Calculated properties

CuAl₂ (I4/mcm), C16 structure, (110)[001] shear, all other stress components relaxed / DFT (r2SCAN) / deformation energy (21% strain in shear): 61.7 meV per atom / deformation energy (22.8% strain in shear): 73.2 meV per atom
Ag (Fm3̄m), fully relaxed (111)[1̄1̄2] shear deformation / DFT (r2SCAN) (remark: past the first instability in r2SCAN) / deformation energy (14% strain in shear): 25.9 meV per atom / deformation energy (17.5% strain in shear): 40.5 meV per atom / deformation energy (21% strain in shear): 56.9 meV per atom / deformation energy (24.5% strain in shear): 74.3 meV per atom / deformation energy (28% strain in shear): 91.6 meV per atom / deformation energy (31.5% strain in shear): 108.1 meV per atom
AlN (P6₃mc), ordered alloy with C substituting for 1 of 8 N atoms, wurtzite-derived Al₈N₇C supercell, neutral, Cm, under [0001] uniaxial tension, remaining stresses fully relaxed / DFT (r2SCAN) (remark: the structure may change to another form before the highest stress; the cell distorts with no load, and only one orientation of that was followed) / elastic strain energy per atom under a tensile strain of 18.4%: 284.6 meV per atom
Ag₃Sn (Pmmn), D0a, axes ordered b < c < a, shear system (010)[001] with the remaining five stress components relaxed / DFT (r2SCAN) / deformation energy (1.4% strain in shear): 0.4 meV per atom / deformation energy (3.5% strain in shear): 2.2 meV per atom / deformation energy (7% strain in shear): 8.2 meV per atom / deformation energy (8.8% strain in shear): 12.2 meV per atom / deformation energy (9.6% strain in shear): 14.5 meV per atom / deformation energy (10.5% strain in shear): 16.7 meV per atom
BAs (F4̄3m), biaxial tension, ε_xx = ε_yy, σ_zz = 0, z ⊥ (110) / DFT (r2SCAN) / strain energy at 0.8% biaxial strain: 2.0 meV per atom / strain energy at 2% biaxial strain: 12.1 meV per atom / strain energy at 4% biaxial strain: 46.1 meV per atom / strain energy at 6% biaxial strain: 99.1 meV per atom / strain energy at 8% biaxial strain: 168.2 meV per atom / strain energy at 10% biaxial strain: 250.4 meV per atom
CoSi₂ (Fm3̄m), fluorite, sheared on the (111) plane in the [112̄] direction, all other stresses relaxed to zero / DFT (r2SCAN) / deformation energy (1.4% strain in shear): 0.5 meV per atom / deformation energy (3.5% strain in shear): 3.1 meV per atom / deformation energy (7% strain in shear): 13.2 meV per atom / deformation energy (10.5% strain in shear): 31.3 meV per atom / deformation energy (14% strain in shear): 57.9 meV per atom / deformation energy (17.5% strain in shear): 93.3 meV per atom
ZrC (Fm3̄m), under uniaxial tension along [110], all other stress components relaxed / DFT (r2SCAN) (remark: past the first instability in r2SCAN) / elastic strain energy per atom under a tensile strain of 30%: 866.0 meV per atom / elastic strain energy per atom under a tensile strain of 32.5%: 967.2 meV per atom / elastic strain energy per atom under a tensile strain of 35%: 1066.7 meV per atom / elastic strain energy per atom under a tensile strain of 37.5%: 1163.2 meV per atom